Simulation summary

| formula | case | theory | remark | result |
|---|---|---|---|---|
| am-InGaZnO$_4$ | O atom (bonded to 2 Ga and 1 Zn; 2.74 Å from the defect) at an O vacancy holding two H (charge 0; as two H on metals; the missing O was bonded to 1 In, 1 Ga and 1 Zn; nearest metals Ga at 1.8 Å, Zn at 2.2 Å, In at 2.3 Å, Zn at 2.8 Å and Ga at 3.6 Å) | LAK on r2SCAN geometries | such values missed their lab check; a learned potential made the glass; includes a lasting rearrangement of the glass | ¹⁷O C_Q 4.40 MHz |
| the reaction CCCH2CHO* → CH2CHO* + C2* on W(110) | - | optB88-vdW//rev-vdW-DF2 | not checked against measurements | surface reaction energy ΔE, each adsorbate in its own cell -0.37 eV |
| Os lattice-matched in-plane to an W(110) substrate | - | rev-vdW-DF2 | the same calculation in r2SCAN+rVV10 missed its lab check on wetting; a layer relaxed to another structure in this method | subsurface burial energy of the first monolayer, per atom (negative if burial is favored) 0.53 eV |
| interstitial F at the coincidence interface of B20 CoSi(001) with N-terminated TiN(111) | one solute atom per 1.15 nm², matched at 6:15 surface cells, rotated by 0°, TiN strained by 1.5% and -2.4% | r²SCAN | not checked against measurements; an idealized interface, with no sites tried inside the TiN; may not be fully relaxed; the host has moments that may be an artifact; the interface was relaxed in a higher electronic state | free surface segregation energy, bulk CoSi interstitial site → CoSi fracture surface (negative when surface-bound) -6.44 eV |